Simulation summary

Formula	System	Theory	Remark	Result
amorphous InGaZnO_x (In/Ga/Zn molar ratio 1/4/1)	Ga atom (neighbours O at 1.92, 1.96, 1.98 and 2.01 Å; nearest metal Ga at 2.91 Å; 2.07 Å from the defect) with the most spin in its sphere at an O vacancy holding one H (charge 0; as H on metal; the missing O was bonded to 2 Ga; nearest metals Ga at 1.7 Å, Ga at 2.1 Å, Ga at 2.7 Å, Zn at 2.8 Å and Zn at 3.1 Å)	LAK on r2SCAN geometries	not checked against measurements; a learned potential made the glass; it may ionize in a larger cell; the isotropic part lacks core polarization; this form is never the stable one in HSE06	⁶⁹Ga Fermi-contact hyperfine constant 1554 MHz; ⁶⁹Ga principal HFCC (smallest in magnitude) 1498 MHz; principal value of A(⁶⁹Ga) with the second-largest magnitude 1499 MHz; largest-magnitude principal component of the gallium-69 hyperfine interaction 1666 MHz
amorphous Ga-Zn-O with Ga:Zn = 5:1	Ga atom (neighbours O at 1.83, 1.83, 1.85 and 1.86 Å; nearest metal Ga at 3.01 Å; 4.53 Å from the defect) at an O vacancy holding one H (charge 0; as H on metal; the missing O was bonded to 3 Ga; nearest metals Ga at 1.6 Å, Ga at 1.7 Å, Ga at 2.3 Å, Ga at 3.3 Å and Ga at 3.4 Å)	HSE06 on r2SCAN geometries	not checked against measurements; a learned potential made the glass; this method's Ga and In couplings were 30 to 70% too small in two measured radicals; the isotropic part lacks core polarization; this form is never the stable one in HSE06	⁶⁹Ga Fermi-contact hyperfine constant 32.8 MHz; ⁶⁹Ga principal HFCC (smallest in magnitude) 31.4 MHz; principal value of A(⁶⁹Ga) with the second-largest magnitude 31.6 MHz; largest-magnitude principal component of the gallium-69 hyperfine interaction 35.4 MHz
InGaZnO₄ quenched into the amorphous state at 3 K ps⁻¹	Ga atom (neighbours O at 1.80 and 1.85 Å; H at 1.68 Å; nearest metal Zn at 2.77 Å; 1.66 Å from the defect) with the most spin in its sphere at an O vacancy holding one H (charge 0; as H on metal; the missing O was bonded to 2 In and 1 Ga; nearest metals Ga at 1.7 Å, In at 2.0 Å, In at 2.4 Å, Ga at 3.3 Å and Zn at 3.4 Å)	LAK on r2SCAN geometries	not checked against measurements; a learned potential made the glass; it may ionize in a larger cell; the isotropic part lacks core polarization; this form is never the stable one in HSE06	⁶⁹Ga Fermi-contact hyperfine constant 2161 MHz; ⁶⁹Ga principal HFCC (smallest in magnitude) 2083 MHz; principal value of A(⁶⁹Ga) with the second-largest magnitude 2087 MHz; largest-magnitude principal component of the gallium-69 hyperfine interaction 2312 MHz
amorphous InGaZnO_x (In/Ga/Zn molar ratio 1/3/6)	Ga atom (neighbours O at 1.80, 1.82, 1.85 and 1.90 Å; nearest metal Zn at 3.13 Å; 6.89 Å from the defect) at an O vacancy holding one H (charge 0; as H on metal; the missing O was bonded to 4 Zn; nearest metals Zn at 1.8 Å, Zn at 2.2 Å, Zn at 2.8 Å, Zn at 2.9 Å and In at 3.4 Å)	HSE06 on r2SCAN geometries	not checked against measurements; a learned potential made the glass; it may ionize in a larger cell; this method's Ga and In couplings were 30 to 70% too small in two measured radicals; the isotropic part lacks core polarization; this form is never the stable one in HSE06	⁶⁹Ga Fermi-contact hyperfine constant 126 MHz; ⁶⁹Ga principal HFCC (smallest in magnitude) 121 MHz; principal value of A(⁶⁹Ga) with the second-largest magnitude 121 MHz; largest-magnitude principal component of the gallium-69 hyperfine interaction 136 MHz
Ga₂O₃ (amorphous)	Ga atom (neighbours O at 1.82, 1.83, 1.85 and 1.85 Å; nearest metal Ga at 2.96 Å; 2.15 Å from the defect) at an O vacancy with one H 3.4 Å away (charge 0; as H on metal; the missing O was bonded to 3 Ga; the metals nearest to the vacant site are Ga at 2.2 Å, Ga at 2.4 Å, Ga at 2.6 Å, Ga at 3.1 Å and Ga at 3.3 Å)	r2SCAN	not checked against measurements; a learned potential made the glass; this method's Ga and In couplings were 30 to 70% too small in two measured radicals; the isotropic part lacks core polarization; this form is never the stable one in HSE06	⁶⁹Ga Fermi-contact hyperfine constant -13.9 MHz; ⁶⁹Ga principal HFCC (smallest in magnitude) -13.6 MHz; principal value of A(⁶⁹Ga) with the second-largest magnitude -13.9 MHz; largest-magnitude principal component of the gallium-69 hyperfine interaction -14.3 MHz
amorphous In-Ga-O with In:Ga = 1:5	Ga atom (neighbours O at 1.85, 1.85, 1.85 and 1.90 Å; nearest metal In at 2.95 Å; 2.27 Å from the defect) at an O vacancy with one H 3.9 Å away (charge 0; as H on metal; the missing O was bonded to 1 In and 2 Ga; the metals nearest to the vacant site are Ga at 1.8 Å, In at 1.8 Å, Ga at 2.3 Å, In at 3.3 Å and Ga at 3.5 Å)	r2SCAN	not checked against measurements; a learned potential made the glass; this method's Ga and In couplings were 30 to 70% too small in two measured radicals; the isotropic part lacks core polarization; this form is never the stable one in HSE06	⁶⁹Ga Fermi-contact hyperfine constant -27.3 MHz; ⁶⁹Ga principal HFCC (smallest in magnitude) -23.1 MHz; principal value of A(⁶⁹Ga) with the second-largest magnitude -29.1 MHz; largest-magnitude principal component of the gallium-69 hyperfine interaction -29.7 MHz
amorphous In-Ga-Zn oxide (In:Ga:Zn = 2:3:1)	metal with the most spin at an O vacancy (charge +1)	r2SCAN	not checked against measurements; a learned potential made the glass; this method's Ga and In couplings were 30 to 70% too small in two measured radicals; the isotropic part lacks core polarization; such forms are almost never the stable ones; some sites may ionize in a larger cell	max. A_iso(⁶⁹Ga) of 18 sites where that is Ga 2655 MHz; 1σ of the ⁶⁹Ga Fermi-contact hyperfine coupling across 18 sites where that is Ga 616 MHz